First-principles data

At the r2SCAN+rVV10 level, the band of the bend of SiH bonded to three Si (the lower in wavenumber of 2 such; 2 modes per cell) at the reacting site after the step Si2H6(g) → SiH3* + SiH3* (at two bonded surface atoms (bare Ge and bare Ge)) on (110)-oriented silicon with hydrogen surface termination outside the reaction site (lateral cell size 1.3 nm²) (remark: not checked against measurements; this method's intensities are noisy on Si and Ge, and weak ones by twofold or more; the product may have lower forms) shows an infrared intensity (per cell, field normal to the surface) of 1.7 km/mol.

According to DFT-PBEsol, the band of the bend of OH bonded to two Al (the highest in wavenumber of 4 such; one mode per cell) at the reacting site after the step O-H* + O-HfCl3* → (O)2HfCl2* + HCl (earlier: HfCl4 binds at O-H and loses Cl as HCl) on hydroxylated α-Al2O3(0001), with 15.3 bridging OH per nm² (1.4 nm² cell) (remark: not checked against measurements; the product may have lower forms; rough, from few k-points) has an infrared intensity (per cell, summed over both in-plane directions) of 0.7 km/mol.